a free-standing (001) film of 2 cation layers cut from antipolar orthorhombic (Pbca) ZrO2 (indexed on a 10.1 × 5.3 × 5.1 Å cell, bare) was studied in PBEsol on r2SCAN+rVV10 geometries (remark: not checked against measurements; the film left that phase as it relaxed, and what it became depends on the search), where its slab energy in excess of the bulk crystal divided by the total area of both surfaces equals 1.128 J/m^2 and its relative energy with the bulk monoclinic (P21/c) phase set to zero equals 973.4 meV per cation.